DFT results

PET-OMat-S (machine-learned potential) run on ordered NiP0.5As0.5 (space group Amm2, orthorhombic), under uniaxial strain of +1.5% in the [010] direction finished: volume = 14 Å³ per atom